r2SCAN meta-GGA predicts that a neutral missing sulfur atom (v_S) (site 3 of 5) in Hf2Sn2S7Te in Cm (vs. pure elements, 24 atoms/cell) has an E_form of 1.9 eV.
DFT (PBE) predicts that a neutral missing carbon atom (v_C) in SiC in P63/mmc (Si-rich limit, 36-atom supercell) (remark: doubtful: it includes the strain energy of another functional's geometry) has an E_form of 2.1 eV.